DFT results

| Crystal | Symmetry | Case | Method | Substitution energy [eV] |
|---|---|---|---|---|
| InAlO3 | P63/mmc | Si substituting for Al, 1 in 6 | r2SCAN+D3(BJ) | 3.20 |